First-principles data

Task: estimate the HSE06 hybrid DFT result for interstitial H next to interstitial O in alpha-Al2O3 (R-3c) (charge 0, spin 1/2, about C1 symmetry, nucleus: Al with 6 O at 1.80 to 2.24 Å, 1.8 Å from the atom with the most spin) (remark: this charge is never the stable one; the isotropic part lacks core polarization).
Answer: isotropic ²⁷Al HFCC -15.0 MHz and axial hyperfine coupling constant b of ²⁷Al with A∥ = a + 2b 1.23 MHz

Task: estimate the r2SCAN on HSE06 geometries result for As on N's site in wurtzite AlN (P63mc) (charge +1, spin 1/2, about C3v symmetry, nucleus: Al with 4 N at 1.90 to 1.91 Å, 3.13 Å from the atom with the most spin) (remark: the isotropic part lacks core polarization).
Answer: isotropic ²⁷Al HFCC 4.96 MHz and axial hyperfine coupling constant b of ²⁷Al with A∥ = a + 2b 0.15 MHz